First-principles data

compound	space group	case	functional	result	measured
Sr$_{3}$SbN	P6$_{3}$/mmc	holes	r2SCAN + SOC	thermoelectric power (TEP) at 900 K with doping of 1e+18 per cubic centimetre 523 μV/K; thermoelectric power (TEP) at 900 K with doping of 1e+19 per cubic centimetre 331 μV/K; thermoelectric power (TEP) at 900 K with doping of 1e+20 per cubic centimetre 167 μV/K; thermoelectric power (TEP) at 900 K with doping of 1e+21 per cubic centimetre 80 μV/K	-
AgInSe2	R-3m	-	r²SCAN	average linear thermal expansion coefficient at 100 K 20.0 ppm/°C; average linear thermal expansion coefficient at 200 K 22.0 ppm/°C; average linear thermal expansion coefficient at 300 K 23.0 ppm/°C; average linear thermal expansion coefficient at 400 K 23.0 ppm/°C; average linear thermal expansion coefficient at 500 K 23.0 ppm/°C	AgInSe2 (chalcopyrite, I-42d): linear thermal expansion coefficient -0.5 10⁻⁶/K (301 K, average over axes, X-ray powder diffraction)